First-principles data

1. cubic IrPd2Ti in Fm-3m, cubic: PET-OMAD-S (machine-learned potential) lowest zone-centre optic mode frequency (negative when imaginary) 106.9 1/cm
2. orthorhombic SnAl2O5 in Pnma, orthorhombic: HSE06 calculated E_g^dir 4.403 eV
3. monoclinic niobium ditelluride, (001) biaxial strain, ε = +1.6%: r²SCAN+D3(BJ) longest center-to-vertex distance in the Te coordination polyhedron 2.911 Å, strain component in the direction normal to (001) -0.646 %
4. orthorhombic Ti2VHfO8 in Pmm2, orthorhombic: PBE total magnetic moment per atom 0.08 Bohr magnetons per atom